Within CCSD(T) with measured sublimation enthalpies, the reaction Ir(EtCp)(cod)(g) + 15 NH3(g) → Ir(s) + 15 HCN(g) + 51/2 H2(g) (cod: 1,5-cyclooctadiene) is found to have a 298 K reaction enthalpy of 26.19 eV. Within ωB97M(2) with measured sublimation enthalpies, the reaction MoF6(g) + SiH2I2(g) → Mo(s) + SiF4(g) + 2 HF(g) + 2 I(g) (remark: the same calculation in ωB97M-V missed its lab check) is found to have a 298 K reaction enthalpy of -2.00 eV.